First-principles data

At the r2SCAN+rVV10 level, OH-bearing a-SiO2 + 4.1 HCl(ads)/nm² in a rearranged geometry (surface unit cell of 1.45 nm²) (remark: a rebuilt layer, which a real surface needn't reach; one patch of a glass that a learned potential made) shows a number of broken back bonds in the cell of 3.